Calculations on Al6 Cu1 Ni1 Ti4 (No. 164) with HSE (remark: doubtful) yield an enthalpy of mixing ΔH$_{mix}$ from the P63/mmc end members Ti$_2$NiAl$_3$ and Ti$_2$CuAl$_3$ of 1.718 meV atom⁻¹.